Computed values

Compound	Space group	Case	Method	Formation enthalpy [eV]
Ta2MoN3	P-6m2	neutral N vacancy (next to 6 Ta), 24-atom cell, from the pure elements	BEEF-vdW	3.8